Computed values

crystal, case, functional, remark, result
isolated neutral Tc–I atom pair, "different orbitals for different spins, lowest state found", scalar-relativistic Hartree-Fock, unlike r2SCAN's, net number of unpaired spins (1.3 Å apart) 4; net number of unpaired spins (1.4 Å apart) 4; net number of unpaired spins (1.5 Å apart) 4; net number of unpaired spins (1.6 Å apart) 4; net number of unpaired spins (2.2 Å apart) 6
CH4* → CH3* + H* on Ir(111) precovered with 5.8 I/nm², supercell area of 1.03 nm², r²SCAN+rVV10//rev-vdW-DF2, the same calculation in rev-vdW-DF2 missed its lab check on clean surfaces' barriers, "activation barrier from the adsorbed reactant 0.80 eV; reverse activation barrier from the separately adsorbed products 0.87 eV; energy of the transition state relative to the gas-phase reactant 0.51 eV; energy of the transition state less that on the clean surface, both relative to the gas 0.20 eV"
gas-phase dissociative electron attachment e⁻ + RhCp(CO)(NMe3) → RhCp(NMe3)⁻ + CO, -, ωB97M-V//ωB97X-D3(BJ), not checked against measurements; the double hybrid and the other functionals disagree; a ground state's spin is unsure, thermochemical threshold energy at 0 K 2.08 eV
2×1-reconstructed Si(100) with both atoms of each dimer terminated by one H apiece, "methylsilane adsorbed, A = 1.18 nm², P = 10 Pa", transition-state theory on ωB97M-V//r²SCAN+rVV10, not checked against measurements, "log10 of the equilibrium fractional coverage by the intact molecule, ignoring reactions (250 °C) -8.4"
a-InGaZnO4 (cooling rate 3 K/ps), "Zn atom (bonded to 5 O at 1.99 to 2.20 Å), pristine, quenched model 1", DFT (r2SCAN), such values missed their lab check; a learned potential made the glass, quadrupole coupling C_Q of ⁶⁷Zn -12.2 MHz; field-gradient asymmetry η 0.45
SiH3CH3* decomposition to CH3* + SiH3* on an Si-terminated MnP-type RhSi(011) slab with axes labelled so that b < a < c, -, optB88-vdW//rev-vdW-DF2, not checked against measurements, reaction energy (each species adsorbed separately) -1.02 eV
perovskite KTaO3, "(001) film at -1% biaxial strain, space group P4mm, pseudocubic axes a ≤ b", PBEsol on r²SCAN+rVV10 geometries, not checked against measurements, mean Born effective charge of O along a -3.29 e; mean Born effective charge of O along b -3.29 e; mean Born effective charge of O along c -3.18 e
amorphous ternary oxide containing gallium and zinc in a mole ratio of 1 to 2, "Zn atom (with a share of the trapped electrons; neighbours O at 1.95 and 2.09 Å; nearest metal Ga at 2.49 Å; 1.45 Å from the defect) at an O vacancy (charge 0; the missing O was bonded to 1 Ga and 2 Zn; nearest metals Zn at 1.4 Å, Ga at 1.5 Å, Zn at 2.2 Å, Ga at 3.2 Å and Ga at 3.5 Å)", HSE06 ΔSCF on r²SCAN geometries, not checked against measurements; a learned potential made the glass, core-level Zn 2p binding-energy shift (relative to its element's mean in the defect-free film) 0.36 eV